Calculated properties

According to RPBE//rev-vdW-DF2, the splitting of surface-bound SiH(CH$_{3}$)$_{3}$ into surface-bound Si(CH$_{3}$)$_{3}$ and H on the molybdenum (110) surface already carrying 2.3 cyclopentadienyl ligands per square nanometer (1.75 nm² of surface per periodic cell) (remark: the clean surface's value is doubtful; the clean surface's cell may differ in width) has an energy of the transition state less that on the clean surface, both relative to the gas of 0.09 eV.
According to r2SCAN ΔSCF, a defect pair of a substitutional beryllium impurity at the gallium site and interstitial lithium in beta-gallium sesquioxide [C2/m, #12] (charge 0, on the Ga site with 4 O at 1.84 to 1.87 Å, atom: Be with 3 O at 1.55 to 1.59 Å and 1 Li at 2.27 Å, part of the defect) (remark: such values missed their lab check, which had only other elements) has a core-level Be 1s binding-energy shift (relative to Be on Ga's site at charge -1) of 0.49 eV.
According to RPBE//rev-vdW-DF2, the reaction Ru(CH2CHCHCH2)(PhEt)* → Ru(CH2CHCHCH2)* + PhEt* on Ru(10-15) precovered with 1.2 PhEt per nm² (1.69 nm² cell, PhEt: ethylbenzene) (remark: the barrier may be too high, as the path starts above the reactants' lowest state; the saddle has no imaginary mode on a rigid slab; the clean surface's value is doubtful) has an energy of the transition state less that on the clean surface, both relative to the gas of 0.89 eV.
At the PBEsol ΔSCF on r2SCAN+rVV10 geometries level, an F atom (in F3S; bonded to S; F-S 1.59 Å) of reacted SF4 (split into CH3F3S (with CH3 from the slab, with no bond to the surface) and F (on Si)) on TMS-functionalized α-cristobalite SiO$_{2}$(101) with 2.4 O-TMS and 2.4 OH per nm² (θ = 0.61 nm⁻²) (remark: its lab check passed, but had no case like this; one of several forms of this termination; other products may be lower) shows a core-level F 1s binding energy (from the vacuum level of the adsorbate-free surface, calibrated to one measured line) of 692.29 eV.
According to harmonic transition-state theory on r2SCAN+rVV10//rev-vdW-DF2, the reaction Si3H8* → SiH3SiH2* + SiH3* on Si-terminated tetragonal WSi2(112) precovered with 14.5 F per nm² (1.24 nm² cell) (remark: the same calculation in rev-vdW-DF2 missed its lab check on clean surfaces' barriers; the layer has a lower arrangement that the search missed; the surface itself rearranges; counts from the reactant's rearranged layer; may include a further rebuilding of the surface; a lower path may have been missed; only an estimate, as no saddle converged) has a log10 of the reaction probability per collision from the gas (300 °C, if the layer doesn't block it) of -25.5.
According to transition-state theory on rev-vdW-DF2 with r2SCAN+rVV10's prefactor, a single N adatom on bare MgO(100) (remark: the same calculation in r2SCAN+rVV10 missed its lab check on barriers; assumes that the spin changes freely along the path) has a rate per path of hopping in the easiest direction (25 °C) of 0.054 s⁻¹, a rate per path of hopping in the easiest direction (100 °C) of 78 s⁻¹, a rate per path of hopping in the easiest direction (250 °C) of 330000 s⁻¹ and a rate per path of hopping in the easiest direction (400 °C) of 3.4e+07 s⁻¹.
At the rev-vdW-DF2//r2SCAN+rVV10 level, a neutral Si atom on In's site in clean InN(0001)-2×2 with In adatoms (1.30 nm² cell) (remark: r2SCAN+rVV10 missed its lab check; the polar slab has an unscreened field) shows a segregation energy from the fifth atomic layer to an adatom's place (negative if favourable) of 2.89 eV, a segregation energy from the fifth atomic layer to the top atomic layer (a site that bears an adatom) (negative if favourable) of 0.38 eV, a segregation energy from the fifth atomic layer to the top atomic layer (a threefold site) (negative if favourable) of 0.49 eV and a segregation energy from the fifth atomic layer to the third atomic layer (negative if favourable) of -0.28 eV.
According to r2SCAN on r2SCAN+rVV10 geometries, an F atom (bonded to Si of the surface; F-surface Si 1.57 Å) of the adsorbed product of the step WF5* → WF4* + F* (earlier: WF6 dissociates at its bond to F) on β-Si$_{3}$N$_{4}$ (0001) surface without adsorbates (θ = 0.67 nm⁻²) (remark: the surface is metastable, as it has a lower form; the product may have lower forms) has a Bader charge of F (ground state) of -0.84 e, a Bader charge of F (with the core hole, counting its charge) of -0.02 e and an adsorbate's gain of Bader electrons with the core hole (which overstates the charge transfer) of 0.13.
According to optB88-vdW//rev-vdW-DF2, an adlayer of CO on the Al-terminated (110) surface of D0₂₃-type ZrAl$_{3}$ (1.47 nm² of surface per periodic cell) (remark: not checked against measurements; at best metastable in rev-vdW-DF2; a forced packing, past saturation) has a mean adsorption energy per adsorbate (negative if bound) (14.3 per nm²) of -0.55 eV and a mean adsorption energy per adsorbate (negative if bound) (16.3 per nm²) of -0.39 eV.
According to LDA + Kubo-Greenwood on PBEsol geometries, randomly placed interstitial N atoms in CoSi [P213] (6.2 per 100 lattice sites, begun with parallel moments, atoms at rest, averaged over directions) (remark: not checked against measurements; unreliable and perhaps mostly an artifact, as the method gives even the perfect crystal a sizable resistivity; the host has few or slow carriers, so it may be off severalfold) has a residual resistivity of one spin channel alone (spin parallel to the starting moments) of 790 μΩ cm and a residual resistivity of one spin channel alone (spin antiparallel to the starting moments) of 790 μΩ cm.
According to ωB97M-V/SMD//B3LYP-D4, the aqueous cleavage of the Si-Si bond of SiH2(OH)-SiH3 (a cluster model of silicon) by F⁻ with NH4⁺ (3 further explicit waters, etchant at 1 mol/L, its parts already together, an alternative to the lowest path found, associative path) (remark: this method missed its lab check) has a Gibbs energy barrier at 25 °C (largest rise from the reactants or any minimum reached first) of 59.8 kJ/mol.
At the r2SCAN level, a Zn atom (neighbours O at 1.93, 1.99 and 2.00 Å; H at 1.65 Å; nearest metal Zn at 2.84 Å; 1.65 Å from the defect) at an O vacancy holding one H (charge -1; as H on metal; the missing O was bonded to 1 In, 1 Ga and 2 Zn; nearest metals Zn at 1.9 Å, Zn at 2.0 Å, Ga at 2.0 Å, In at 2.2 Å and Zn at 2.8 Å) in amorphous indium gallium zinc oxide with an atomic ratio of In:Ga:Zn = 1:3:6 (remark: such values missed their lab check; a learned potential made the glass; it may ionize in a larger cell; metals trap two of the electrons, and in HSE06 such forms are almost never as stable as charge +1) shows a quadrupole coupling C_Q of ⁶⁷Zn of 17.3 MHz and a field-gradient asymmetry η of 0.38.
According to rev-vdW-DF2 on r2SCAN+rVV10 geometries, the reaction Y-O + NH3 → Y-NH2 + H-O of one molecule with one Y-O bond in vitreous Y$_{2}$O$_{3}$ (single representative site, r(Y–O) = 2.44 Å, 6 O on the attacked Y, 4 Y on the leaving O, angles to the bond 100°/106°/142°) (remark: the same calculation in r2SCAN+rVV10 missed its lab check on reaction energies; a learned potential made the glass; other bonds change too; the search is unsure in glasses with a metal; the attacked bond doesn't fully break; counted from a lower form of the glass) has a reaction energy (from the free gas and the empty glass, negative if favourable) of 0.68 eV.
According to r2SCAN with semicore states, a Ga atom (bonded to 5 O at 1.82 to 2.25 Å) in amorphous In-Ga mixed oxide with a molar In-to-Ga ratio of 1:2 (quenched, defect-free, sample ID 8) (remark: such values missed their lab check; a learned potential made the glass) has a quadrupole coupling C_Q of ⁷¹Ga of 23.9 MHz.
At the r2SCAN with a full core hole level, an O atom (neighbours Ga at 1.82 Å (which has 4 O), Zn at 1.99 Å (4 O), In at 2.10 Å (5 O); 2.57 Å from the defect) at an O vacancy (charge +2; the missing O was bonded to 2 In and 1 Ga; nearest metals In at 1.4 Å, In at 2.5 Å, Zn at 2.9 Å, Ga at 3.0 Å and Zn at 3.3 Å) in amorphous indium gallium zinc oxide with an atomic ratio of In:Ga:Zn = 5:1:3 (1 eV broadening, energies calibrated against the measured ZnO peak) (remark: such values missed their lab check; a learned potential made the glass; includes a lasting rearrangement of the glass) shows an onset of the O K-edge absorption (where the cross-section reaches 0.25 Mb) of 531.65 eV, a centroid of the O K-edge absorption (over 528 to 548 eV) of 538.55 eV, a peak energy of the O K-edge absorption (1st of 4 peaks) of 534.3 eV, a peak energy of the O K-edge absorption (2nd of 4 peaks) of 537.5 eV, a peak energy of the O K-edge absorption (3rd of 4 peaks) of 541.2 eV and a peak energy of the O K-edge absorption (4th of 4 peaks) of 546.9 eV.
According to r2SCAN+rVV10, the TiN/o-Hf$_{0.5}$Zr$_{0.5}$O$_{2}$/TiN stack in short circuit ((001)-oriented Pca2_1 film, N-terminated (111) electrodes) (8 cation planes thick, ordered alloy, rock-salt TiN strained to the film, abrupt single-domain model, polarization relative to cubic fluorite, 1/2 O removed per outermost cation at the top interface, polarized toward the top interface) (remark: not checked against measurements; an electrode reconstructed; an electrode reconstructed in the reference capacitor; includes any change in the interface's reconstruction) has an energy change from the stoichiometric interface (relative to O2 at 0 K, uncorrected) of 2.49 eV per O removed.